Simulation summary

rev-vdW-DF2 predicts that the (100) CsRbPdSe2 surface in Imm2, orthorhombic (11.5 Å film) (remark: doubtful: it includes the strain energy of another functional's geometry) has a surface energy of 0.70 J/m². BEEF-vdW gives the (110) Hf4CuZn3 surface in P4/mmm, tetragonal (4.6 Å film) (remark: doubtful: it includes the strain energy of another functional's geometry) a surface energy of 1.82 J/m². GGA-PBEsol gives the (100) Ni2AuCu surface in I-4m2, tetragonal (5.5 Å film) a surface energy of 2.03 J/m². LDA predicts that the (110) Tl2Cu2SnSe4 surface in Fmm2, orthorhombic (16.0 Å film) (remark: doubtful: it includes the strain energy of another functional's geometry) has a surface energy of 0.25 J/m². GGA-PBEsol predicts that the (11-20) BaGa2Ge2 surface in P-3m1, trigonal (10.8 Å film) has a surface energy of 0.56 J/m². r²SCAN gives the (10-11) Nb2O3 surface in R-3, rhombohedral (12.5 Å film) a surface energy of 0.93 J/m². GGA-PBEsol gives the (010) Co6Ga5Al surface in Cmmm, orthorhombic (12.0 Å film) a surface energy of 1.74 J/m². LDA gives the (100) In3Se2 surface in Fdd2, orthorhombic (12.1 Å film) (remark: doubtful: it includes the strain energy of another functional's geometry) a surface energy of 0.41 J/m². r²SCAN gives the (010) YWN3 surface in C2/m, monoclinic (5.3 Å film) a surface energy of 1.63 J/m². HSE predicts that the (110) RuIrO4 surface in I41md, tetragonal (4.5 Å film) (remark: doubtful: it includes the strain energy of another functional's geometry) has a surface energy of 2.08 J/m². GGA-PBEsol predicts that the (100) NbVN2 surface in Imm2, orthorhombic (8.5 Å film) has a surface energy of 3.20 J/m². r²SCAN predicts that the (100) MnNi5 surface in Cmmm, orthorhombic (7.0 Å film) has a surface energy of 2.48 J/m². r²SCAN gives the (11-20) surface of Mg4Rh2SnGe in P-6m2 (8.8 Å film) a surface energy of 1.08 J/m². CHGNet 0.3.0 (machine-learned potential) gives the (11-20) SrRhF6 surface in R-3m, rhombohedral (7.2 Å film) a surface energy of 0.05 J/m². PET-MAD-S 1.6 (machine-learned potential) gives the (110) Nb2IrPd surface in P4/mmm, tetragonal (7.9 Å film) a surface energy of 2.44 J/m². r2SCAN+rVV10 gives the (100) ScNi2Al2 surface in P4/nmm, tetragonal (5.7 Å film) a surface energy of 1.96 J/m².